Crystal  Space group  System  Theory  Formation energy from the elements [eV/atom]
Ag₈In₈AsTe₇S₇I  P1  no spin  HSEsol  -0.40
Re₇NiSi₈  R3  -  r²SCAN  -0.30
YbRhGaGe  Pnma  -  r²SCAN  -0.78
LiInF₄  Pbcn  -  r²SCAN  -2.88
Ag₄CuCd₇In₄Se₁₅At  P1  -  HSEsol  -0.58
Ba₇W₅O₂₁  P3̄m1  -  r²SCAN+rVV10  -2.94
Be4ThO6  I-42m  -  r²SCAN  -3.13
NbAlSb  P4/nmm  -  r²SCAN+rVV10  -0.27
AlTi₁₅O₃₂  Cm  -  r²SCAN+U  -3.24
ordered Ge₀.₈₇₅Si₀.₁₂₅  R3m  -  r²SCAN  0.01
Ti₃C₂Bi₂  R3̄m  -  r²SCAN+D4  -0.70
Li7BiS2  C2/m  -  r²SCANh  -1.11
Ni₃Sn₂Ir₄Te₆  P3̄m1  -  r²SCAN+rVV10  -0.19
Tl₂TiO₃  Pnma  -  r²SCAN  -2.08
ZrTaRu2  P4/mmm  -  HSEsol  -0.64
BaSc₂Se₄  Pnma  -  r²SCAN  -2.13